Task: estimate the HSE06 result for Mo4Cu3 (space group Fmmm).
Answer: DOS near E_F (about ±0.2 eV) 0.563 states/eV per atom

Task: estimate the M11-L result for TlAlPo2 (space group I4/mcm).
Answer: threshold energy for strong absorption (10 per micrometer) 2.241 eV, reflectance at 589 nm 35.39 %, index of refraction at 589 nm 3.919, absorption index k at 589 nm 0.256, index of refraction at 193 nm 1.237 and absorption index k at 193 nm 2.225

Q: What does r2SCAN+rVV10 give for MoOBr2 (space group C2/m)?
A: The minimum first-shell distance around O is 1.883 Å and the d_max from O to its first coordination shell is 1.883 Å.

Task: estimate the PBEsol result for NaBaTiBiO6 (space group F-43m).
Answer: cell volume per atom 13 Å^3/atom